Computed values

r2SCAN meta-GGA run on a-InGaZnO₄ at a low density of 4.75 g/cm³, O atom (bonded to 2 In and 1 Zn; 2.85 Å from the defect) at interstitial H (charge +1; as a hydroxyl; nearest metals Ga at 2.6 Å, In at 2.8 Å, Ga at 2.9 Å, Zn at 3.0 Å and Zn at 3.4 Å) (remark: not checked against measurements; a learned potential made the glass; without the cell's charged background, about 0.2 eV higher per unit of positive charge; with the core hole its sign may differ) finished: ΔEB(O 1s, initial state) with respect to the pristine-film O average = -0.29 eV, initial-state ΔBE(O 1s) vs. the same atom without the defect = 0.13 eV
ωB97M-V//r2SCAN+rVV10 run on alpha-cristobalite SiO₂ (101) surface, single silanol coverage 4.9 /nm², reaction O-Si(nPr)Cl2* + H2O → O-SiCl2(OH)* + C3H8 (co-reactant's ligand exchange; following O-H* + Si(nPr)Cl3 → O-Si(nPr)Cl2* + HCl; the grafted Si is bonded to one O of the surface), slab model with a 1.63 nm² lateral cell (remark: not checked against measurements) finished: reactant adsorption energy (negative if bound) = -0.67 eV, reaction energy after desorption of the gaseous product, relative to the separated reactants = -0.91 eV, overall reaction energy at the best site found, separated reactants to separated products = -1.10 eV, product-complex energy relative to the separated reactants (products adsorbed, not yet desorbed) = -1.18 eV, E_des (product) = 0.28 eV
rev-vdW-DF2 run on dissociation of adsorbed Si₂H₆ into adsorbed SiH₃SiH₂ and H on F-precovered Mo(110) (7.1 F atoms per nm²), slab area 1.12 × 10⁻¹⁴ cm² per cell (remark: not checked against measurements; the layer rearranges into a higher form than its reference, and a lower one may exist; an adsorbate has partly split; an adsorbed state may be short-lived; it may split as it lands) finished: reaction energy relative to isolated adsorbed species, without coadsorbate interactions = -1.14 eV
transition-state theory on ωB97M-V//r2SCAN+rVV10 run on amorphous HfO2 with 6.7 OH per nm², HfCl4 adsorbed on a full inhibitor layer of benzenethiol (bound by PhSH + OH* → C6H5S* + H2O; 4.2 per nm²), less one molecule per cell,, 1.19 nm² cell (remark: not checked against measurements; one patch of a glass that a learned potential made; with estimated vibrations) finished: molecular desorption activation energy from the local Arrhenius slope at 250 °C = 1.51 eV, log10 of the rate coefficient for molecular desorption in s⁻¹ at 150 °C = 0.6, log10 of the rate coefficient for molecular desorption in s⁻¹ at 250 °C = 4.1, log10 of the rate coefficient for molecular desorption in s⁻¹ at 350 °C = 6.4
RPBE//rev-vdW-DF2 run on surface reaction N₂H₄* → NH₂NH* + H* over Ru(0001) in the presence of 1.9 adsorbed acac groups per nm², 1.59 nm² cell, acac: acetylacetonate (remark: not checked against measurements) finished: reaction energy relative to isolated adsorbed species, without coadsorbate interactions = 0.33 eV